DFT results

Q: What does r²SCAN give for Rh3Bi2Se2 [C2/m]?
A: The density is 9.90 g/cm³, the energy above competing phases is 41 meV/atom, the cohesive energy is 4.07 eV/atom and the states at Fermi level is 0.40 per eV per atom.

Task: estimate the r2SCAN+rVV10 result for vacancy-ordered double perovskite Cs2HfBr6.
Answer: density 4.92 g/cm³, energy above competing phases -103 meV/atom and cohesive energy 3.83 eV/atom

Task: estimate the r2SCAN+rVV10 result for vacancy-ordered double perovskite Rb2HfBr6.
Answer: density 4.66 g/cm³, energy above competing phases -83 meV/atom and cohesive energy 3.78 eV/atom

Task: estimate the r²SCAN result for SrAg2Sn2 [I4/mmm, #139].
Answer: density 7.00 g/cm³, energy above competing phases -13 meV/atom, cohesive energy 3.19 eV/atom and states at Fermi level 0.32 per eV per atom